{"formula": "SiO₂/Si(110) stack", "case": "Si atom (bonded to 4 O at 1.59 to 1.63 Å; bonded to the added O; 4.3 Å into the amorphous SiO2 from the interface) at a Si dangling bond (backed by three O) with added OH (charge 0; 4.5 Å into the amorphous SiO2 from the interface) in a stack", "xc": "HSE06 ΔSCF", "remark": "atoms' shifts narrowly missed their lab check; one small model of the interface; the frozen core made Si's shifts 12% too large in test molecules; includes this model's interface dipole", "silicon 2p core-electron binding energy relative to its average inside the Si with the defect absent [eV]": 3.36}